{"compound": "HCOO adsorbed on F-precovered Mo(110) with 7.1 F atoms per nm²", "system": "A = 1.12 nm²", "method": "r2SCAN+rVV10//rev-vdW-DF2", "remark": "the same calculation in rev-vdW-DF2 missed its lab check on clean surfaces; the layer rearranges into a higher form than its reference, and a lower one may exist", "formation energy referenced to gas-phase H2O, CH4 and H2 [eV]": 0.02, "ΔE_ads relative to the clean surface (positive = weaker adsorption) [eV]": 0.13}
{"compound": "gaseous tetramethoxygermane (Ge(OMe)4)", "system": "O atom (bonded to C and Ge; one of 4 alike), isolated, in vacuum", "method": "r2SCAN on r2SCAN+rVV10 geometries", "atoms-in-molecules (AIM) charge on O in the ground state [e]": -1.18, "final-state Bader charge of O, including the core-hole charge [e]": -0.68}
{"compound": "Ru(0001) slab with H adatoms in threefold fcc sites at full monolayer coverage", "system": "C atom (bonded to 2 H, N and C) of intact adsorbed BuNH2, adsorption density 0.99 nm⁻²", "method": "r2SCAN ΔSCF on r2SCAN+rVV10 geometries", "remark": "not checked against measurements", "initial-state part of the C 1s shift (relative to C bonded to 2 H, N and C in gaseous BuNH2, after adding the adsorbate-free surface's work function) [eV]": 1.54}
{"compound": "argon–palladium neutral-atom pair in isolation", "system": "lowest-lying state found, taken as positive with the positive pole at Pd", "method": "scalar-relativistic r2SCAN", "electric dipole moment at an internuclear distance of 0.25 Å [D]": -0.31, "electric dipole moment at an internuclear distance of 0.3 Å [D]": -0.64, "electric dipole moment at an internuclear distance of 0.35 Å [D]": -0.44, "electric dipole moment at an internuclear distance of 0.4 Å [D]": -3.43, "electric dipole moment at an internuclear distance of 0.45 Å [D]": -3.82, "electric dipole moment at an internuclear distance of 0.5 Å [D]": -3.18}
{"compound": "sapphire (aluminium oxide)", "system": "point defect Cu_i", "method": "DD-RSH-CAM", "remark": "this charge state isn't settled", "nearest-neighbour Cu–O distance, charge state -2 [Å]": 2.03}
{"compound": "EI fragmentation BH(OH) + e⁻ → [OH]⁺ + BH + 2e⁻ (gas phase)", "method": "r2SCAN-D4//ωB97X-D3(BJ)", "remark": "not checked against measurements", "thermodynamic energy threshold E_thr at 0 K [eV]": 18.97}
{"compound": "the reaction Ti(CH3C(CH3)O)* → Ti* + CH3C(CH3)O* on N/Ti-terminated TiN(100)", "method": "optB88-vdW//rev-vdW-DF2", "remark": "this method puts whole depositions too far uphill", "reaction energy relative to isolated adsorbed species, without coadsorbate interactions [eV]": 1.49}
{"compound": "clean (110) facet of W", "system": "reaction Hf(NMe2)4 → C8H23HfN4* + H* (by C-H scission; Hf(NMe2)4 = tetrakis(dimethylamido)hafnium) at a full inhibitor layer of chlorotrimethylsilane (bound by SiMe3Cl → SiC3H9* + Cl*; 2.0 per nm²), 1.48 nm² surface unit cell, gas-phase pressure of 10 Pa", "method": "transition-state theory on rev-vdW-DF2//r2SCAN+rVV10", "remark": "not checked against measurements; a product has no bond to the surface, and might desorb; assumes that the H is carried off; the inhibitors move aside, over an unknown barrier; with estimated vibrations", "common logarithm of the net per-site reaction rate in s⁻¹ at 150 °C, competition from other reactions ignored": -7.1, "common logarithm of the net per-site reaction rate in s⁻¹ at 250 °C, competition from other reactions ignored": -7.0, "common logarithm of the net per-site reaction rate in s⁻¹ at 350 °C, competition from other reactions ignored": -6.9}
{"compound": "aqueous oxidation of the Si-Si bond of SiH-Si under the dimer of a nine-atom cage cut from Si(100) and capped with H (a cluster model of silicon) by HO2⁻", "system": "3 extra explicit H2O, [etchant] = 1 M, multistep oxidation pathway", "method": "PBE0-D3(BJ)/SMD//B3LYP-D4", "remark": "this method missed its lab check; the vibrations don't confirm a saddle", "ΔG‡(TS1) vs. separated reactants (Si–O formation, 25 °C) [kJ/mol]": 32.9}
{"compound": "pseudomorphic V on bare cubic TaN(100)", "system": "3 monolayers", "method": "r2SCAN+rVV10", "remark": "includes a change of the substrate itself; a soft, vacancy-free slab, unlike the real crystal; the slab's layers can slide, which moves energies by 0.2 eV", "vacuum level relative to the Fermi level [eV]": 3.86, "shortest adlayer–N(substrate) interatomic distance, first adlayer [Å]": 2.07, "QTAIM (Bader) charge per atom of the first layer [e]": 0.40, "abs(m_s) per atom in the topmost layer, Hirshfeld partitioning [Bohr magnetons]": 1.07, "d-band center (ε_d) of the topmost layer relative to E_F [eV]": 0.71}
{"compound": "Ga2O3 with an amorphous structure", "system": "O atom (bonded to 3 Ga; 2.61 Å from the defect) at an O vacancy holding one H (charge -1; as H on metal; the missing O was bonded to 3 Ga; nearest metals Ga at 1.5 Å, Ga at 1.7 Å, Ga at 2.2 Å, Ga at 2.9 Å and Ga at 3.4 Å)", "method": "r²SCAN", "remark": "such values missed their lab check; a learned potential made the glass; metals trap two of the electrons, and in HSE06 such forms are almost never as stable as charge +1; includes a lasting rearrangement of the glass", "¹⁷O C_Q [MHz]": 5.40, "quadrupole asymmetry parameter η": 0.20}
{"compound": "amorphous InGaZnO4 (cooled at 270 K/ps)", "system": "O atom (bonded to 1 In, 1 Ga and 1 Zn at 1.84 to 2.04 Å), defect-free, quenched sample 1", "method": "r2SCAN with semicore states", "remark": "such values missed their lab check; a learned potential made the glass", "¹⁷O C_Q [MHz]": 5.80}
{"compound": "gallium(III) nitride", "system": "point defect Fe_Ga, global-minimum configuration found for each charge state", "method": "HSE", "remark": "not checked against measurements", "variation in defect formation energy with Fermi level at the top of the valence band, charge state -1, isotropic volume change of -1.5% [meV]": 58, "variation in defect formation energy with Fermi level at the top of the valence band, charge state -1, isotropic volume change of +1.5% [meV]": -59, "formation energy at -2% (001) biaxial strain relative to the unstrained crystal, charge state -1, Fermi level at the valence band maximum [meV]": 47, "formation energy at +2% (001) biaxial strain relative to the unstrained crystal, charge state -1, Fermi level at the valence band maximum [meV]": -221, "formation enthalpy change of the defect in charge state -1 with uniaxial loading along [100] to -1% strain, preferred orientation, Fermi energy at the valence-band edge [meV]": -36, "formation enthalpy change of the defect in charge state -1 with uniaxial loading along [100] to +1% strain, preferred orientation, Fermi energy at the valence-band edge [meV]": -54}
{"compound": "transition state of the gas-phase reaction HfCp2Cl2 + cyclo[OSiH2OSiH2] → Hf(OSiH2OSiH2Cl)Cp2Cl", "system": "singlet path; second reactant: a molecular model of a siloxane ring of two Si; surface modeled: silica", "method": "ωB97X-D3(BJ)", "distance between the Si and Cl atoms of the bond being made [Å]": 2.21, "Mayer bond order of the forming Si-Cl bond": 0.80}
{"compound": "the gas-phase reaction AlH2(iBu) → AlH3 + Me2C=CH2", "method": "transition-state theory on ωB97M-V//PBE0-D3(BJ)", "remark": "not checked against measurements; the saddle lies below the separated products", "log10(k∞/s⁻¹) at 200 °C": 1.9, "log10(k∞/s⁻¹) at 300 °C": 3.8, "log10(k∞/s⁻¹) at 400 °C": 5.1}
{"compound": "beta-trisilicon tetranitride", "system": "point defect C_N, charge 0, spin 1/2, on the N site with 3 Si at a mean 1.73 Å, about C3h symmetry, nucleus: Si with 3 N at 1.73 to 1.74 Å and 1 C at 1.81 Å, 1.81 Å from the atom with the most spin, mean of 3 alike", "method": "DD-PBE0 on HSE06 geometries", "remark": "the isotropic part lacks core polarization", "Fermi-contact hyperfine coupling a for silicon-29 [MHz]": 37.3, "anisotropic ²⁹Si hyperfine constant b (A∥ = a + 2b) [MHz]": -1.31}